DFT results

Crystal & Space group & Theory & Result \\
\hline
monoclinic Mo₂FeNi₆ & C2/m & r²SCAN & mean Bader charge on molybdenum atoms 0.62 e; mean Bader charge on iron atoms 0.15 e; mean Bader charge on nickel atoms -0.23 e \\
tetragonal SrCrHO₂ & P4/mmm & r²SCAN & mean Bader charge on strontium atoms 1.58 e; mean Bader charge on chromium atoms 1.67 e; mean Bader charge on oxygen atoms -1.35 e; mean Bader charge on hydrogen atoms -0.54 e \\
rhombohedral Ca₃PdCu₈ & R3m & r²SCAN & mean Bader charge on calcium atoms 1.31 e; mean Bader charge on palladium atoms -0.65 e; mean Bader charge on copper atoms -0.41 e \\
Ta2Nb4W & P-1 & r²SCAN & mean Bader charge on tantalum atoms 0.03 e; mean Bader charge on niobium atoms 0.18 e; mean Bader charge on tungsten atoms -0.77 e \\
monoclinic La₈GaGe₂ & C2/m & r²SCAN & mean Bader charge on lanthanum atoms 0.69 e; mean Bader charge on gallium atoms -1.77 e; mean Bader charge on germanium atoms -1.89 e \\
hexagonal Zr₂CoPTe & P6₃/mmc & r²SCAN & mean Bader charge on zirconium atoms 1.59 e; mean Bader charge on cobalt atoms -0.65 e; mean Bader charge on phosphorus atoms -1.34 e; mean Bader charge on tellurium atoms -1.19 e \\
hexagonal Rb₃MnH₈ & P6₃mc & r²SCAN & mean Bader charge on rubidium atoms 0.81 e; mean Bader charge on manganese atoms 1.06 e; mean Bader charge on hydrogen atoms -0.44 e \\
monoclinic Hf₄Ti₂Ga₃C₃ & C2/c & r²SCAN & mean Bader charge on hafnium atoms 1.69 e; mean Bader charge on titanium atoms 1.52 e; mean Bader charge on gallium atoms -1.06 e; mean Bader charge on carbon atoms -2.20 e \\
monoclinic Tl₅PaS₅ & C2/m & r2SCAN+rVV10 & mean Bader charge on thallium atoms 0.56 e; mean Bader charge on protactinium atoms 2.31 e; mean Bader charge on sulfur atoms -1.03 e \\
monoclinic TiMo₂Te₆ & C2/m & r2SCAN+rVV10 & mean Bader charge on titanium atoms 1.48 e; mean Bader charge on molybdenum atoms 0.69 e; mean Bader charge on tellurium atoms -0.48 e \\
monoclinic LiTl₂U₂S₆ & C2/m & r2SCAN+rVV10 & mean Bader charge on lithium atoms 0.91 e; mean Bader charge on thallium atoms 0.64 e; mean Bader charge on uranium atoms 2.14 e; mean Bader charge on sulfur atoms -1.08 e \\
La3TiSe6 & Cmc21 & r2SCAN+rVV10 & mean Bader charge on lanthanum atoms 1.86 e; mean Bader charge on titanium atoms 1.57 e; mean Bader charge on selenium atoms -1.19 e \\